DFT results

| formula | space group | case | theory | remark | result |
|---|---|---|---|---|---|
| Ag8CdIn7Te8S7I | P1 | - | HSEsol | - | computed bandgap 1.0 eV |
| rhodium phosphate | C2/m | (111) slab | r²SCAN | may be polar | surface energy γ 1.1 J/m² |
| Lu15In4HfN20 | R3m | - | r²SCAN | - | V/N 13 A^3/atom |
| 2H-tungsten disulfide | - | - | derived from HSE06, and from the study of doping limits (r2SCAN+rVV10, against HSE06's band edges) | - | Fermi energy range ΔEF between the two doping limits 4.88 eV |
| Ga2AlP3HCl | C2/m | - | r2SCAN+rVV10 | - | crystal density 3.06 g/cm³; decomposition energy ΔEd (compound minus competing phases) 17 meV atom⁻¹; cohesive energy 3.69 eV/atom |
| barium zirconium phosphide BaZrP2 | Pmmn | - | r²SCAN | - | computed bandgap 0.0 eV |
| MgBe3Po2Te2 | P-4m2 | - | an optimally tuned hybrid (PBE-based) | - | optimally tuned short-range exact-exchange fraction 36.7 %; Wannier spread Ω of the orbital used for tuning 3.26 Å² |
| GeNbSe | P4/nmm | - | r2SCAN+rVV10 | - | bulk elastic modulus 62 GPa |
| intermetallic Ti2Re3Al | P63/mmc | (10-11) slab | r²SCAN | - | WF 3.9 eV |
| Bi(HSeO3)(SeO3) | Cc | - | r2SCAN+rVV10 | - | enthalpy of formation -1.0 eV/atom |
| thallium tungsten oxide Tl2WO6 | P321 | - | r²SCAN | - | net spin moment 0.0 Bohr magnetons per atom |
| cadmium beryllium telluride Cd2BeTe3 | Cc | - | r2SCAN+rVV10 | - | net spin moment 0.0 Bohr magnetons per atom |